Simulation summary

Cd6ZnSe3Te4 [P1, no. 1] by r2SCAN → lattice constant a 4.466 Å, lattice constant b 7.737 Å, lattice constant c 13.36 Å